DFT results

A film, in (110) orientation, of SrLaAgIn (≈8 Å thick, In → Ga substitution at the outermost In sites) was studied in HISS+SOC, where its DOS near E_F (about ±0.2 eV) equals 0.579 states/eV per atom.
tetragonal SrPd₂Sb₂ (space group No. 129) was studied in r²SCAN, where its DOS near E_F (about ±0.2 eV) equals 0.437 states/eV per atom.